Calculated properties

r2SCAN+D3(BJ) run on RhZnSb (space group No. 216), (110)-oriented surface, 8.6 Å slab finished: density of states within about 0.2 eV of the Fermi level = 0.563 states/eV per atom
PET-OMat-S (machine-learned potential) run on Ta6VRu (space group No. 139), Ag_{Ru}, 1 of 4 replaced finished: substitution energy = 2.59 eV
LDA run on Co2Al5 (space group P63/mmc), Au substituting for Al (next to 6 Al and 6 Co), 1 in 20 (remark: doubtful: the average over energy may be far from the value at the Fermi level itself, and can even change the other way) finished: density of states within about 0.4 eV of the Fermi level = 0.366 states/eV per atom
GGA-PBEsol run on CaFe2Si2 (space group No. 139) finished: density of states within about 0.2 eV of the Fermi level = 0.833 states/eV per atom, spin polarisation near the Fermi level = -43.32 %, largest spin moment on one atom = 0.730 μB
HSE12 run on Cs2NbSeCl5 (space group No. 107), (100)-oriented surface, 7.3 Å slab finished: theoretical band gap = 3.34 eV
GGA-PBEsol run on Mg2FeTaO6 (space group No. 146), neutral V_{O} (site 1 of 2), 40-atom host supercell (remark: not the ground state) finished: net spin moment of the cell = 18 μB, largest spin moment on one atom = 3.719 μB
r²SCAN run on Mg2Sc6O (space group No. 225), (111)-oriented surface, 10.4 Å slab finished: theoretical band gap = 0.00 eV
r2SCAN+D3(BJ)-ATM run on Sc2BiO (space group No. 129), neutral O_{i}, 32-site supercell, all Δμ = 0 relative to the elemental phases finished: formation energy = -3.72 eV
rev-vdW-DF2 run on Sr4Pt2Cu6PbAs7 (space group No. 8), middle dopant–dopant configuration finished: density of states within about 0.4 eV of the Fermi level = 0.364 states/eV per atom
HSE run on PdCu4 (space group No. 12), (010)-oriented surface, 5.5 Å slab finished: theoretical band gap = 0.00 eV
r2SCAN+SOC run on Ag9Cu (space group No. 83), (110)-oriented surface, 9.0 Å slab (remark: doubtful: the cell, or its vacuum, may be too small for this result) finished: work function = 4.18 eV
r²SCAN run on In8N3As5 (space group No. 119), Se_{As} (site 1 of 2), 1 of 10 replaced finished: substitution energy = -0.95 eV